With HSEsol, we obtain for W4Mn5Cr3Ge2Si2 in Fmm2 (remark: doubtful: it includes the strain energy of another functional's geometry) an excess enthalpy over a mechanical mixture of P4/mmm W$_{2}$Mn$_{4}$GeSi and P4/mmm W$_{2}$Cr$_{4}$GeSi of 103.7 meV atom⁻¹.
With LDA, we obtain for W$_{4}$Mn$_{3}$Cr$_{5}$Ge$_{2}$Si$_{2}$ in Fmm2 (remark: doubtful: it includes the strain energy of another functional's geometry) an excess enthalpy over a mechanical mixture of P4/mmm W$_{2}$Mn$_{4}$GeSi and P4/mmm W$_{2}$Cr$_{4}$GeSi of 62.40 meV atom⁻¹.